Task: estimate the a learned potential, on a structure that the potential relaxed and DFT didn't result for barium hexafluoronickelate(IV) (space group R-3, rhombohedral).
Answer: mean atomic volume of the structure optimised with a machine-learned potential and not with DFT 13.42 Å3/atom, E_f (MLIP energy and geometry, not DFT-relaxed) -2.588 eV atom⁻¹ and MLIP energy above competing phases (MLIP-relaxed structure, no DFT relaxation) 32 meV atom⁻¹

Q: What does r2SCAN give for Na2WTcO6 (space group P-1)?
A: The magnetic moment per atom is 0.00 Bohr magnetons per atom.

Task: estimate the HSE06 result for potassium metaantimonate (space group Fd-3m, cubic).
Answer: theoretical smallest direct gap 3.42 eV

Q: What does r2SCAN give for RbK3S2 (space group R3m)?
A: The formation energy per atom is -1.24 eV atom⁻¹.

Task: estimate the r2SCAN result for MnVO3 (space group P1).
Answer: ρ 5.04 g cm⁻³ and energy of cohesion 5.65 eV atom⁻¹

Q: What does r2SCANh give for KAuO2 (space group Pmmm)?
A: The formation energy per atom is -0.87 eV atom⁻¹.

Task: estimate the r2SCAN result for CeIr2Sn2 (space group P4/nmm, tetragonal).
Answer: ρ 11.71 g cm⁻³, energy of cohesion 5.58 eV atom⁻¹ and electronic DOS g(EF) 0.56 per eV per atom

Task: estimate the r2SCAN result for Co2BeGe2 (space group P-4c2).
Answer: magnetic moment per atom 0.00 Bohr magnetons per atom